Within r2SCAN+rVV10, F adatom on free-standing monolayer 2H-WTe₂ (remark: not checked against measurements) is found to have a formation energy of the neutral defect relative to gas-phase F₂ of -1.35 eV.
Within HSE06, interstitial Co inside the layer in free-standing monolayer InSe (remark: a hybrid suits the metal reservoir poorly; not checked against measurements) is found to have a charge-neutral formation energy, hcp Co reference of 1.55 eV.
Within HSE06, Y substitution at Mo paired with a neighbouring H adatom, free-standing 2D 2H-MoS₂ (remark: the same atoms are lower as another defect; a lower bound, as the guest's own compounds aren't counted; not checked against measurements) is found to have an E_form (neutral, Mo-rich, Y ref. hcp Y, H ref. H₂ gas) of 1.43 eV and an E_form (neutral, S-rich, Y ref. hcp Y, H ref. H₂ gas) of -1.50 eV.
Within rev-vdW-DF2, Sb substitutional at the Se site of freestanding single-layer GaSe (remark: a lower bound, as the guest's own compounds aren't counted; not checked against measurements) is found to have a neutral-state formation energy at Ga-rich chemical potentials, with solid antimony as the Sb source of 1.10 eV and a neutral-state formation energy at Se-rich chemical potentials, with solid antimony as the Sb source of 2.16 eV.
Within HSE06, fluorine-for-sulfur substitution paired with a neighbouring sulfur vacancy within the same sulfur sublayer of free-standing 1L 2H-WS₂ (remark: a lower bound, as the guest's own compounds aren't counted; not checked against measurements) is found to have a defect formation energy in the neutral charge state, W-rich limit, F₂ gas as the F reservoir of 0.23 eV and a defect formation energy in the neutral charge state, S-rich limit, F₂ gas as the F reservoir of 2.98 eV.
Sn substitution at W paired with a neighbouring H adatom, free-standing 2D 2H-WSe₂ was studied in rev-vdW-DF2 (remark: the same atoms are lower as another defect; a lower bound, as the guest's own compounds aren't counted; not checked against measurements), where its neutral formation energy, tungsten-rich, tin from α-Sn, hydrogen from H₂ gas equals 4.46 eV and its neutral formation energy, selenium-rich, tin from α-Sn, hydrogen from H₂ gas equals 2.98 eV.
Cr_ad on free-standing ML phosphorene was studied in HSE06 (remark: the same atoms are lower as another defect; a hybrid suits the metal reservoir poorly; not checked against measurements), where its E^f[D^0] with bcc Cr as the Cr reservoir equals 1.55 eV.
Sb on S's site in free-standing monolayer 1T-ZrS2 was studied in r2SCAN+rVV10 (remark: not checked against measurements), where its neutral formation energy referenced to solid Sb and α-S equals 3.38 eV.
free-standing pentagonal PdS₂ ML with F on one S site was studied in rev-vdW-DF2 (remark: not checked against measurements), where its charge-neutral formation energy with respect to F₂ gas and α-sulfur equals -0.62 eV.
Within HSE06, Ta_Hf paired with an adjacent V_S in unsupported monolayer 1T-HfS₂ (remark: depends on the cell's size; a lower bound, as the guest's own compounds aren't counted; not checked against measurements) is found to have a formation energy at q = 0 under hafnium-rich conditions with body-centered cubic tantalum as the Ta source of 3.23 eV and a formation energy at q = 0 under sulfur-rich conditions with body-centered cubic tantalum as the Ta source of 0.57 eV.
Within HSE06, Si substitutional at the Sn site of freestanding single-layer SnO (remark: the same atoms are lower as another defect; a lower bound, as the guest's own compounds aren't counted; not checked against measurements) is found to have an E_form of the neutral defect, Sn-rich, Si reference: diamond-structure bulk of -0.96 eV and an E_form of the neutral defect, O-rich, Si reference: diamond-structure bulk of -3.31 eV.
vanadium on Mo's site beside O on Te's site in free-standing monolayer 2H-MoTe2 was studied in rev-vdW-DF2 (remark: not checked against measurements), where its formation energy when neutral (from bcc V, O2 gas, bcc Mo and solid Te) equals -2.06 eV.